{"formula": "CoNb", "sg": "Pm-3m", "xc": "PBEsol+DMFT", "computed bandgap [eV]": 0.0}